DFT results

orthorhombic ScMg<sub>3</sub>Rh<sub>3</sub> (Cmmm) was studied in r²SCAN, where its mean Bader charge (Sc) equals 1.50 e, its mean Bader charge (Mg) equals 1.51 e and its mean Bader charge (Rh) equals -2.01 e. trigonal Sr<sub>3</sub>MnHf<sub>2</sub>O<sub>9</sub> (P-3m1) was studied in r²SCAN+U, where its mean Bader charge (Sr) equals 1.63 e, its mean Bader charge (Mn) equals 2.05 e, its mean Bader charge (Hf) equals 2.66 e and its mean Bader charge (O) equals -1.36 e. Within r²SCAN, orthorhombic La<sub>2</sub>Pd<sub>3</sub>Si<sub>5</sub> (Ibam) is found to have a mean Bader charge (La) of 1.53 e, a mean Bader charge (Pd) of -0.97 e and a mean Bader charge (Si) of -0.03 e. Within r²SCAN+rVV10, monoclinic C<sub>11</sub>H<sub>12</sub>O<sub>3</sub> (P2<sub>1</sub>) is found to have a mean Bader charge (C) of 0.27 e, a mean Bader charge (H) of 0.05 e and a mean Bader charge (O) of -1.19 e. Within r²SCAN, chalcopyrite AgAlS<sub>2</sub> (I-42d) is found to have a mean Bader charge (Ag) of 0.45 e, a mean Bader charge (Al) of 2.35 e and a mean Bader charge (S) of -1.40 e. tetragonal CuFeO (P4/nmm) was studied in r²SCAN, where its mean Bader charge (Cu) equals -0.01 e, its mean Bader charge (Fe) equals 1.31 e and its mean Bader charge (O) equals -1.30 e. hexagonal LaAu<sub>4</sub>Zn<sub>6</sub> (P-6m2) was studied in r²SCAN, where its mean Bader charge (La) equals 1.70 e, its mean Bader charge (Au) equals -1.00 e and its mean Bader charge (Zn) equals 0.38 e. Within r²SCAN, SmOsSi3 (I4mm) is found to have a mean Bader charge (Sm) of 1.62 e, a mean Bader charge (Os) of -2.32 e and a mean Bader charge (Si) of 0.23 e. Within r²SCAN, monoclinic Sr<sub>2</sub>BiGaO<sub>6</sub> (P2<sub>1</sub>/c) is found to have a mean Bader charge (Sr) of 1.63 e, a mean Bader charge (Bi) of 2.57 e, a mean Bader charge (Ga) of 2.02 e and a mean Bader charge (O) of -1.31 e. Rb3Li2PuF9 (P-3m1) was studied in r²SCAN+U, where its mean Bader charge (Rb) equals 0.90 e, its mean Bader charge (Li) equals 0.92 e, its mean Bader charge (Pu) equals 2.68 e and its mean Bader charge (F) equals -0.80 e. monoclinic AuS (C2/c) was studied in r²SCAN, where its mean Bader charge (Au) equals 0.32 e and its mean Bader charge (S) equals -0.32 e. monoclinic CrSnS<sub>3</sub> (P2<sub>1</sub>/m) was studied in r²SCAN+rVV10, where its mean Bader charge (Cr) equals 1.37 e, its mean Bader charge (Sn) equals 1.36 e and its mean Bader charge (S) equals -0.91 e.